Calculated properties

bare Ru(0001) slab, inhibitor layer of pinacolborane (bound by HBpin → BC6H12O2* + ½ H2), 1.57 nm² surface unit cell | optB88-vdW//r²SCAN+rVV10 (remark: r2SCAN+rVV10 missed its lab check on layers' densities and losses) | saturation coverage (until sites run out or further molecules gain over 1.3 eV less than the first): 2.5 molecules per nm²
amorphous HfO2 with 6.7 OH per nm², inhibitor layer of p-toluidine (bound by toluidine + OH* → C7H8N* + H2O), 1.19 nm² cell | HSE06-D3(BJ)//r²SCAN+rVV10 (remark: r2SCAN+rVV10 missed its lab check on layers' densities and losses; one patch of a glass that a learned potential made; the full layer is unfavourable at 200 °C and 100 Pa) | saturation coverage (until sites run out or further molecules gain over 0.5 eV less than the first): 4.2 molecules per nm²
bare W(110) slab, inhibitor layer of benzenethiol (bound by PhSH → C6H5S* + ½ H2), 1.48 nm² surface unit cell | optB88-vdW//r²SCAN+rVV10 (remark: r2SCAN+rVV10 missed its lab check on layers' densities and losses) | saturation coverage (until sites run out or further molecules gain over 2.0 eV less than the first): 2.0 molecules per nm²